First-principles data

crystal	symmetry	system	experimental value	method	remark	result
nickel monoaluminide (NiAl)	#166	-	NiAl (Pm-3m): density = 5.9 g/cm³ (298 K)	DFT-PBEsol	-	length of lattice vector a 2.700 angstrom; c 11.59 angstrom; crystal density 5.834 g/cc; nearest-neighbor distance averaged over all atoms 2.482 angstrom; shortest nearest-neighbor distance 2.482 angstrom
LiCoAs	P4/nmm	(100) surface, 9.4 Å film	-	MACE-MPA-0 (machine-learned potential)	-	specific surface energy 1.06 J/m^2
Ag6AsPS8	Pm	-	-	DFT-PBE	doubtful: it includes the strain energy of another functional's geometry	formation energy per atom -0.12 eV per atom
HfZrSi2O8	#119	Ga at the Si position (GaSi) (site 2 of 2), 1 in every 6 substituted	-	DFT-PBE	-	computed largest E_g near the Fermi energy 4.691 eV; computed gap between the highest occupied and lowest unoccupied levels 0.000 eV
Pd2AuSn2 intermetallic	#156	(11-20) slab, 6.7-Å-thick slab	-	PET-OMat-S (machine-learned potential)	-	specific surface energy 0.69 J/m^2
Cd2SSe	#26	-	-	DFT-PBEsol	-	computed E_gap 0.76 eV
Cs3RbH4 (cesium rubidium hydride)	#221	-	-	SevenNet-0+D3(BJ) (machine-learned potential)	-	formation energy per atom -0.26 eV per atom
GeSi15	Cm	neutral Si vacancy (site 8 of 15), 48-atom cell, Si-rich	-	DFT-r2SCAN	-	ΔE_f 3.18 eV
La3Al2GaO9 (lanthanum aluminum gallium oxide)	#164	neutral vacant Al site (VAl), 45-atom cell, chemical potentials of the pure elements	-	SevenNet-l3i5 (machine-learned potential)	-	ΔE_f 10.77 eV
HfPdBi intermetallic	#107	neutral Bi antisite on the Hf site (BiHf), 27-atom cell, chemical potentials of the pure elements	-	DFT-PBE	-	ΔE_f 1.06 eV
zirconium (Zr)	-	thin film exposing the (0001) face, thickness of about 13 Å, with substitution of the outermost Zr by Nb	-	BLYP	-	workfunction 3.94 eV
FeB-type hafnium monosilicide	-	neutral native Si interstitial (Si_{i}), 32-atom simulation cell	-	DFT (LDA)	-	DOS near E_F (about ±0.4 eV) 0.342 states/eV per atom
CaFe2P2 (calcium iron phosphide)	#139	(101) slab, 3.6-Å-thick slab	-	vdW-DF	doubtful	workfunction 4.55 eV
Co4AgPd3 intermetallic	#166	-	-	DFT-PBEsol	-	DOS near E_F (about ±0.4 eV) 1.189 states/eV per atom; spin polarization ratio near the Fermi energy -73.51 %; largest local spin magnetic moment μ_spin 1.823 μB; mixing energy relative to CoAg and CoPd in the R-3m structure 14.56 meV per atom
AlGaN2 (aluminum gallium nitride)	#29	(100) slab, 13.7-Å-thick slab	-	PW91	doubtful: it includes the strain energy of another functional's geometry	specific surface energy 1.95 J/m^2
SnPbGe2	P3m1	(11-20) surface, 8.9 Å film	-	PBE+D3(BJ)	doubtful: it includes the strain energy of another functional's geometry	specific surface energy 0.60 J/m^2
Ga2SeS	-	neutral S antisite on the Se site (SSe) in a sheet, 36-atom simulation cell	-	DFT-r2SCAN	-	computed largest E_g near the Fermi energy 2.644 eV; computed gap between the highest occupied and lowest unoccupied levels 2.644 eV
SnGe2Si5C4	#6	-	-	DFT-PBEsol	doubtful: the cell and its end members may not have kept one structure	mixing energy relative to Ge3Si5C4 and Sn3Si5C4 in the Pm structure 9.917 meV per atom
Al4P2AsSb	R3m	Se substituting for Sb, 1 in 4	-	DFT-PBEsol	-	computed largest E_g near the Fermi energy 0.500 eV; computed gap between the highest occupied and lowest unoccupied levels 0.000 eV
Hg3Zn3Se5Te	P3m1	-	-	LAK	doubtful: it includes the strain energy of another functional's geometry	formation energy per atom -0.40 eV per atom
SnC3Si20	P3m1	-	-	DFT-PBE	doubtful: the cell and its end members may not have kept one structure	mixing energy relative to SnSi5 and CSi5 in the P3m1 structure -8.007 meV per atom
BiSbSe3	R3m	-	-	PBE+D3	doubtful: it includes the strain energy of another functional's geometry	formation energy per atom -0.32 eV per atom
Al2PAs	#160	S at the As position (SAs), 1 in every 7 substituted	-	MACE-MPA-0+D3(BJ) (machine-learned potential)	-	ΔE_sub -1.19 eV
TiSSe	#160	2D form, 2L	-	PBE+D3(BJ)	doubtful	E_vac − E_CBM 5.80 eV